Calculated properties

1. B + Fe system (two neutral atoms in free space), collision treated classically, repulsive wall only, lowest state found, as a function of relative translational energy: scalar-relativistic CCSD(T) (remark: not checked against measurements) momentum-transfer cross section at 100 eV 1.73 Å², momentum-transfer cross section at 300 eV 0.983 Å², momentum-transfer cross section at 1000 eV 0.431 Å², momentum-transfer cross section at 3000 eV 0.174 Å²
2. an isolated pair of neutral Sr and Pb atoms, lowest electronic state found, classical scattering by the repulsive part of the potential, by centre-of-mass energy: scalar-relativistic LDA (remark: not checked against measurements) momentum-transfer cross section at 100 eV 5.72 Å², momentum-transfer cross section at 300 eV 3.59 Å², momentum-transfer cross section at 1000 eV 2.04 Å², momentum-transfer cross section at 3000 eV 1.11 Å²
3. an isolated pair of neutral C and Y atoms, lowest electronic state found, classical scattering by the repulsive part of the potential, by centre-of-mass energy: scalar-relativistic r2SCAN (remark: not checked against measurements) momentum-transfer cross section at 100 eV 2.48 Å², momentum-transfer cross section at 300 eV 1.45 Å², momentum-transfer cross section at 1000 eV 0.662 Å², momentum-transfer cross section at 3000 eV 0.285 Å²
4. an isolated pair of neutral As and Lu atoms, lowest electronic state found, classical scattering by the repulsive part of the potential, by centre-of-mass energy: scalar-relativistic LDA (remark: not checked against measurements) momentum-transfer cross section at 100 eV 4.57 Å², momentum-transfer cross section at 300 eV 2.94 Å², momentum-transfer cross section at 1000 eV 1.66 Å², momentum-transfer cross section at 3000 eV 0.935 Å²
5. Sr + Y system (two neutral atoms in free space), collision treated classically, repulsive wall only, lowest state found, as a function of relative translational energy: scalar-relativistic CCSD(T) (remark: not checked against measurements; less sure, as one determinant describes the pair poorly) momentum-transfer cross section at 100 eV 5.23 Å², momentum-transfer cross section at 300 eV 3.15 Å², momentum-transfer cross section at 1000 eV 1.62 Å²
6. O + P system (two neutral atoms in free space), collision treated classically, repulsive wall only, lowest state found, as a function of relative translational energy: scalar-relativistic LDA (remark: not checked against measurements) momentum-transfer cross section at 100 eV 1.99 Å², momentum-transfer cross section at 300 eV 1.11 Å², momentum-transfer cross section at 1000 eV 0.460 Å², momentum-transfer cross section at 3000 eV 0.183 Å²
7. an isolated pair of neutral Zn and Pt atoms, lowest electronic state found, classical scattering by the repulsive part of the potential, by centre-of-mass energy: scalar-relativistic LDA (remark: not checked against measurements) momentum-transfer cross section at 100 eV 4.47 Å², momentum-transfer cross section at 300 eV 2.90 Å², momentum-transfer cross section at 1000 eV 1.66 Å², momentum-transfer cross section at 3000 eV 0.936 Å²
8. an isolated pair of neutral Ar and Ba atoms, lowest electronic state found, classical scattering by the repulsive part of the potential, by centre-of-mass energy: scalar-relativistic PBE0 (remark: not checked against measurements) momentum-transfer cross section at 100 eV 5.17 Å², momentum-transfer cross section at 300 eV 2.98 Å², momentum-transfer cross section at 1000 eV 1.44 Å², momentum-transfer cross section at 3000 eV 0.702 Å²
9. As + Te system (two neutral atoms in free space), collision treated classically, repulsive wall only, lowest state found, as a function of relative translational energy: scalar-relativistic MP2 (remark: not checked against measurements) momentum-transfer cross section at 100 eV 4.87 Å², momentum-transfer cross section at 300 eV 3.07 Å²
10. Ga + Lu system (two neutral atoms in free space), collision treated classically, repulsive wall only, lowest state found, as a function of relative translational energy: scalar-relativistic Hartree-Fock (remark: not checked against measurements) momentum-transfer cross section at 100 eV 4.55 Å², momentum-transfer cross section at 300 eV 2.84 Å², momentum-transfer cross section at 1000 eV 1.61 Å², momentum-transfer cross section at 3000 eV 0.905 Å²
11. an isolated pair of neutral Cd atoms, lowest electronic state found, classical scattering by the repulsive part of the potential, by centre-of-mass energy: scalar-relativistic PBE0 (remark: not checked against measurements) momentum-transfer cross section at 100 eV 5.46 Å², momentum-transfer cross section at 300 eV 3.50 Å², momentum-transfer cross section at 1000 eV 1.94 Å², momentum-transfer cross section at 3000 eV 1.06 Å²
12. an isolated pair of neutral Nb and Mo atoms, lowest electronic state found, classical scattering by the repulsive part of the potential, by centre-of-mass energy: scalar-relativistic CCSD(T) (remark: not checked against measurements; less sure, as one determinant describes the pair poorly) momentum-transfer cross section at 100 eV 4.38 Å², momentum-transfer cross section at 300 eV 2.98 Å², momentum-transfer cross section at 1000 eV 1.73 Å², momentum-transfer cross section at 3000 eV 0.905 Å²
13. B + Ba system (two neutral atoms in free space), collision treated classically, repulsive wall only, lowest state found, as a function of relative translational energy: scalar-relativistic ωB97M-V (remark: not checked against measurements) momentum-transfer cross section at 100 eV 3.02 Å², momentum-transfer cross section at 300 eV 1.63 Å², momentum-transfer cross section at 1000 eV 0.737 Å², momentum-transfer cross section at 3000 eV 0.309 Å²
14. H + Pt system (two neutral atoms in free space), collision treated classically, repulsive wall only, lowest state found, as a function of relative translational energy: scalar-relativistic MP2 (remark: not checked against measurements) momentum-transfer cross section at 100 eV 1.16 Å², momentum-transfer cross section at 300 eV 0.591 Å², momentum-transfer cross section at 1000 eV 0.232 Å², momentum-transfer cross section at 3000 eV 0.0859 Å²
15. Tc + Cs system (two neutral atoms in free space), collision treated classically, repulsive wall only, lowest state found, as a function of relative translational energy: scalar-relativistic MP2 (remark: not checked against measurements) momentum-transfer cross section at 100 eV 5.51 Å², momentum-transfer cross section at 300 eV 3.56 Å², momentum-transfer cross section at 1000 eV 1.97 Å², momentum-transfer cross section at 3000 eV 1.07 Å²
16. Sc + Sb system (two neutral atoms in free space), collision treated classically, repulsive wall only, lowest state found, as a function of relative translational energy: scalar-relativistic PBE0 (remark: not checked against measurements) momentum-transfer cross section at 100 eV 4.75 Å², momentum-transfer cross section at 300 eV 2.83 Å², momentum-transfer cross section at 1000 eV 1.44 Å², momentum-transfer cross section at 3000 eV 0.729 Å²